With PBEsol+DMFT, we obtain for MoV<sub>2</sub>S<sub>6</sub> [R-3, #148] a highest long-lived on-site d-electron moment in the paramagnetic (PM) phase of 0.358 Bohr magnetons, a largest instantaneous d-shell magnetic moment of 1.846 Bohr magnetons and a mass enhancement m*/m of 1.306.